First-principles data

PbSnMgTe3 (C2/c, monoclinic), C2 configuration, 71% heteroatomic pairs
functional: AK13
mh* (harmonic average over directions): 0.144 m₀

Ru2Co2Ni3 (Cmmm, orthorhombic)
functional: hybrid DFT (HSE06)
remark: doubtful: it includes the strain energy of another functional's geometry
ΔHf: 0.06 eV per atom

NaBiPb2O6 (C2/m)
functional: DFT-PBEsol
transverse elastic wave velocity in the polycrystal: 1.800 km s⁻¹
Debye temperature from elastic constants: 233.0 K

Zn2InSb2 (P-3m1, trigonal)
functional: DFT-PBEsol
ΔHf: 0.02 eV per atom